| crystal | symmetry | functional | result |
|---|---|---|---|
| orthorhombic CoHgO8Pu2 | Cmmm | r2SCAN+U shifted to the HSE06 gap | refractive index for 589 nm light polarised parallel to the a-axis 2.76; index of refraction along b at a wavelength of 589 nm 2.76; c-axis refractive index at 589 nm 2.81 |
| Ni2ZrAl | Fm-3m | r²SCAN | imaginary part of the interband dielectric function at 0.5 eV 58; imaginary part of the interband dielectric function at 0.75 eV 42; imaginary part of the interband dielectric function at 1 eV 19; imaginary part of the interband dielectric function at 1.25 eV 10; imaginary part of the interband dielectric function at 1.5 eV 8.7; imaginary part of the interband dielectric function at 2 eV 14 |